First-principles data

Compound, Symmetry, Functional, Result
Zn3CuIr, C2/m, r2SCAN meta-GGA, unscreened plasma energy of free electrons 4.89 eV; least unscreened plasma energy over polarisations 4.14 eV; lowest plasmon 15.83 eV; plasmonic quality −ε1/ε2 at 633 nm 0.23; sunlight absorbed by an opaque piece 39 %; daylight through a 10 nm film 26 %
Ca3Sn, P63/mmc, r2SCAN meta-GGA, unscreened plasma energy of free electrons 2.13 eV; least unscreened plasma energy over polarisations 1.97 eV; lowest plasmon 10.97 eV; sunlight absorbed by an opaque piece 52 %; daylight through a 10 nm film 21 %; width of hyperbolic range 0.00 eV
Pt6Ca2P, C2/m, r2SCAN meta-GGA, unscreened plasma energy of free electrons 4.10 eV; least unscreened plasma energy over polarisations 3.51 eV; plasmonic quality −ε1/ε2 at 633 nm 0.38; sunlight absorbed by an opaque piece 40 %; daylight through a 10 nm film 27 %; width of hyperbolic range 0.00 eV
Pt3Zn2Ga, P-3m1, r2SCAN meta-GGA, unscreened plasma energy of free electrons 7.60 eV; least unscreened plasma energy over polarisations 7.38 eV; lowest plasmon 19.61 eV; plasmonic quality −ε1/ε2 at 633 nm 0.81; sunlight absorbed by an opaque piece 31 %; daylight through a 10 nm film 45 %
Sc6AgS4, Cmcm, r2SCAN meta-GGA, unscreened plasma energy of free electrons 2.64 eV; least unscreened plasma energy over polarisations 1.85 eV; lowest plasmon 12.35 eV; plasmonic quality −ε1/ε2 at 633 nm 0.46; sunlight absorbed by an opaque piece 45 %; daylight through a 10 nm film 47 %
CaBiO3, Pnma, r2SCAN meta-GGA, unscreened plasma energy of free electrons 1.76 eV; least unscreened plasma energy over polarisations 0.49 eV; lowest plasmon 1.21 eV; width of clear window above plasmon 0.11 eV; sunlight absorbed by an opaque piece 75 %; daylight through a 10 nm film 73 %
Rh2GeP, P21/c, r2SCAN meta-GGA, unscreened plasma energy of free electrons 2.85 eV; least unscreened plasma energy over polarisations 2.16 eV; lowest plasmon 20.60 eV; sunlight absorbed by an opaque piece 51 %; daylight through a 10 nm film 19 %; width of hyperbolic range 0.00 eV
Y4CNS2, P2/m, r2SCAN meta-GGA, unscreened plasma energy of free electrons 4.02 eV; least unscreened plasma energy over polarisations 3.75 eV; lowest plasmon 1.37 eV; width of clear window above plasmon 0.41 eV; sunlight absorbed by an opaque piece 62 %; daylight through a 10 nm film 62 %
TiNbRu2, Fm-3m, r2SCAN meta-GGA, unscreened plasma energy of free electrons 4.84 eV; lowest plasmon 10.49 eV; sunlight absorbed by an opaque piece 42 %; daylight through a 10 nm film 12 %; mean interband ε2 from 800 to 2500 nm 31
Ca2C2H, C2/c, r2SCAN meta-GGA, unscreened plasma energy of free electrons 1.72 eV; least unscreened plasma energy over polarisations 1.56 eV; lowest plasmon 1.74 eV; width of clear window above plasmon 0.00 eV; sunlight absorbed by an opaque piece 73 %; daylight through a 10 nm film 77 %
ordered Au2In0.5Al0.5, C2/m, r2SCAN meta-GGA, unscreened plasma energy of free electrons 7.52 eV; least unscreened plasma energy over polarisations 7.14 eV; plasmonic quality −ε1/ε2 at 633 nm 1.2; sunlight absorbed by an opaque piece 25 %; daylight through a 10 nm film 30 %; width of hyperbolic range 0.00 eV
Nb2YbLiO6F, I-4m2, r2SCAN meta-GGA, unscreened plasma energy of free electrons 1.70 eV; least unscreened plasma energy over polarisations 0.01 eV; lowest plasmon 1.05 eV; interband onset 0.85 eV; width of clear window above plasmon 3.28 eV; sunlight absorbed by an opaque piece 86 %
Y2GeSe, R-3m, r2SCAN+rVV10, unscreened plasma energy of free electrons 2.11 eV; least unscreened plasma energy over polarisations 1.91 eV; lowest plasmon 15.71 eV; sunlight absorbed by an opaque piece 61 %; daylight through a 10 nm film 43 %; width of hyperbolic range 0.00 eV
In6TlNa2, R-3m, r2SCAN meta-GGA, unscreened plasma energy of free electrons 4.95 eV; least unscreened plasma energy over polarisations 4.43 eV; lowest plasmon 10.76 eV; plasmonic quality −ε1/ε2 at 633 nm 1.2; sunlight absorbed by an opaque piece 22 %; daylight through a 10 nm film 19 %
BaAu2Zn, Pnma, r2SCAN meta-GGA, unscreened plasma energy of free electrons 3.61 eV; least unscreened plasma energy over polarisations 3.10 eV; lowest plasmon 8.12 eV; plasmonic quality −ε1/ε2 at 633 nm 0.23; sunlight absorbed by an opaque piece 41 %; daylight through a 10 nm film 32 %
Ir2AuSi4, R-3m, r2SCAN meta-GGA, unscreened plasma energy of free electrons 6.16 eV; least unscreened plasma energy over polarisations 3.97 eV; lowest plasmon 19.75 eV; plasmonic quality −ε1/ε2 at 633 nm 0.25; sunlight absorbed by an opaque piece 41 %; daylight through a 10 nm film 38 %
AlIrRhFe, F-43m, r2SCAN meta-GGA, unscreened plasma energy of free electrons 4.57 eV; lowest plasmon 20.19 eV; sunlight absorbed by an opaque piece 47 %; daylight through a 10 nm film 15 %; mean interband ε2 from 800 to 2500 nm 15
Ca3Pd9B2Bi, P-3m1, r2SCAN meta-GGA, unscreened plasma energy of free electrons 2.08 eV; least unscreened plasma energy over polarisations 2.01 eV; plasmonic quality −ε1/ε2 at 633 nm 0.29; sunlight absorbed by an opaque piece 42 %; daylight through a 10 nm film 31 %; width of hyperbolic range 0.00 eV
Sr3Rh2, Cmmm, r2SCAN meta-GGA, unscreened plasma energy of free electrons 2.63 eV; least unscreened plasma energy over polarisations 2.37 eV; lowest plasmon 6.50 eV; sunlight absorbed by an opaque piece 51 %; daylight through a 10 nm film 33 %; width of hyperbolic range 0.00 eV
Rh9WTi2, P4/mmm, r2SCAN meta-GGA, unscreened plasma energy of free electrons 5.44 eV; least unscreened plasma energy over polarisations 5.20 eV; lowest plasmon 9.56 eV; sunlight absorbed by an opaque piece 34 %; daylight through a 10 nm film 8 %; width of hyperbolic range 0.00 eV
In2Y5As, I4/mcm, r2SCAN meta-GGA, unscreened plasma energy of free electrons 1.87 eV; least unscreened plasma energy over polarisations 1.81 eV; lowest plasmon 13.24 eV; plasmonic quality −ε1/ε2 at 633 nm 0.17; sunlight absorbed by an opaque piece 49 %; daylight through a 10 nm film 33 %
Ga2Co3Ti, P4/mmm, r2SCAN meta-GGA, unscreened plasma energy of free electrons 3.72 eV; least unscreened plasma energy over polarisations 1.20 eV; lowest plasmon 16.73 eV; sunlight absorbed by an opaque piece 49 %; daylight through a 10 nm film 21 %; width of hyperbolic range 0.23 eV
Ni4DyAs2, P42/mnm, r2SCAN meta-GGA, unscreened plasma energy of free electrons 2.94 eV; least unscreened plasma energy over polarisations 2.56 eV; lowest plasmon 18.79 eV; plasmonic quality −ε1/ε2 at 633 nm 0.16; sunlight absorbed by an opaque piece 44 %; daylight through a 10 nm film 34 %
AuPd7, Fm-3m, r2SCAN meta-GGA, unscreened plasma energy of free electrons 6.24 eV; plasmonic quality −ε1/ε2 at 633 nm 0.84; sunlight absorbed by an opaque piece 26 %; daylight through a 10 nm film 24 %; mean interband ε2 from 800 to 2500 nm 39